DFT results

| formula | symmetry | system | theory | E_vac − E_CBM [eV] |
|---|---|---|---|---|
| (100) HfO6SnSr2 surface | I4/m, No. 87 | slab thickness = 5.7 Å | r2SCAN meta-GGA | 2.09 |
| (110) C2CuNa surface | P4/mmm, No. 123 | slab thickness = 15.8 Å | HSE06 hybrid DFT | 3.60 |